First-principles data

| Formula | Space group | Theory | Free-carrier plasma frequency [eV] | r.m.s. band velocity at the Fermi level [×10⁶ m/s] | Spin-summed density of states at the Fermi energy [per eV per atom] | Electron-phonon coupling strength | Transport e-ph coupling strength (λ$_{tr}$) | Phonon energy at which the cumulative transport electron-phonon coupling reaches half its total [meV] |
|---|---|---|---|---|---|---|---|---|
| ordered Hf$_{0.125}$Ti$_{0.875}$N | Fm-3m, No. 225 | r2SCAN meta-GGA | 7.0 | 0.67 | 0.41 | 0.81 | 1.05 | 27 |